{"compound": "amorphous InGaZnO₄ generated with a cooling rate of 3 K/ps", "system": "O atom (bonded to 2 In and 1 Ga at 1.83 to 2.24 Å), melt-quench model no. 1, without defects", "method": "HSE06 on r²SCAN geometries", "remark": "such values missed their lab check; a learned potential made the glass", "oxygen-17 quadrupolar coupling C_Q [MHz]": 5.27}